| compound | symmetry | theory | shear modulus of elasticity [GPa] | E-modulus [GPa] |
|---|---|---|---|---|
| P4S6 | #14 | r²SCAN+rVV10 | 8 | 20 |